Computed values

sarabauite (CaSb10O10S6) / r²SCAN shifted to the HSE06 gap / refractive index in the long-wavelength limit: 2.48 / ion-clamped dielectric constant: 6.17 / index of refraction at 589 nm: 2.70 / Δn (long-wavelength limit): 0.115 / birefringence Δn at 589 nm: 0.196 / E_onset (direct absorption, α = 1/μm): 2.56 eV
TlPb2LaBr8 (P2/m) / r²SCAN+rVV10 shifted to the HSE06 gap / refractive index in the long-wavelength limit: 2.05 / ion-clamped dielectric constant: 4.21 / index of refraction at 589 nm: 2.14 / Δn (long-wavelength limit): 0.055 / birefringence Δn at 589 nm: 0.057 / Abbe's number: 16
glaserite-type K3NaCr2O8 / r²SCAN shifted to the HSE06 gap / refractive index in the long-wavelength limit: 1.85 / ion-clamped dielectric constant: 3.41 / index of refraction at 589 nm: 1.90 / Δn (long-wavelength limit): 0.043 / birefringence Δn at 589 nm: 0.047 / Abbe's number: 20; vs experiment: refractive index 1.736 (at 589 nm, greatest principal value)
YMnAlO5 (Pbam) / r²SCAN+U shifted to the HSE06 gap / refractive index in the long-wavelength limit: 2.11 / ion-clamped dielectric constant: 4.46 / index of refraction at 589 nm: 2.18 / Δn (long-wavelength limit): 0.108 / birefringence Δn at 589 nm: 0.132 / Abbe's number: 21
CsMgCl3·6H2O (C2/c) / r²SCAN shifted to the HSE06 gap / refractive index in the long-wavelength limit: 1.51 / ion-clamped dielectric constant: 2.27 / index of refraction at 589 nm: 1.52 / Δn (long-wavelength limit): 0.023 / birefringence Δn at 589 nm: 0.024 / Abbe's number: 56
Rb2BaZn2S4 (C2/m) / r²SCAN+rVV10 shifted to the HSE06 gap / refractive index in the long-wavelength limit: 2.04 / ion-clamped dielectric constant: 4.16 / index of refraction at 589 nm: 2.12 / Δn (long-wavelength limit): 0.052 / birefringence Δn at 589 nm: 0.057 / Abbe's number: 17
CuGe12Si16P3 (P1) / r²SCAN shifted to the HSE06 gap / refractive index in the long-wavelength limit: 3.69 / ion-clamped dielectric constant: 13.6 / index of refraction at 589 nm: 4.42 / Δn (long-wavelength limit): 0.073 / birefringence Δn at 589 nm: 0.164 / E_onset (direct absorption, α = 1/μm): 1.08 eV
KIF2 (R-3m) / r²SCAN shifted to the HSE06 gap / refractive index in the long-wavelength limit: 1.60 / ion-clamped dielectric constant: 2.56 / index of refraction at 589 nm: 1.62 / Δn (long-wavelength limit): 0.248 / birefringence Δn at 589 nm: 0.267 / Abbe's number: 35
NaBr·H2O (Pmma) / r²SCAN+rVV10 shifted to the HSE06 gap / refractive index in the long-wavelength limit: 1.59 / ion-clamped dielectric constant: 2.53 / index of refraction at 589 nm: 1.61 / Δn (long-wavelength limit): 0.059 / birefringence Δn at 589 nm: 0.063 / Abbe's number: 41
Sr2NiSbO6 (I4/m) / r²SCAN+U shifted to the HSE06 gap / refractive index in the long-wavelength limit: 2.50 / ion-clamped dielectric constant: 6.26 / index of refraction at 589 nm: 3.83 / Δn (long-wavelength limit): 0.319 / birefringence Δn at 589 nm: 0.621 / E_onset (direct absorption, α = 1/μm): 1.98 eV
Rb3SrCd2Br9 (P-3m1) / r²SCAN+rVV10 shifted to the HSE06 gap / refractive index in the long-wavelength limit: 1.78 / ion-clamped dielectric constant: 3.19 / index of refraction at 589 nm: 1.83 / Δn (long-wavelength limit): 0.000 / birefringence Δn at 589 nm: 0.001 / Abbe's number: 24
Ag2ZrF6 (P42/mnm) / r²SCAN shifted to the HSE06 gap / refractive index in the long-wavelength limit: 1.55 / ion-clamped dielectric constant: 2.40 / index of refraction at 589 nm: 1.56 / Δn (long-wavelength limit): 0.015 / birefringence Δn at 589 nm: 0.016 / Abbe's number: 55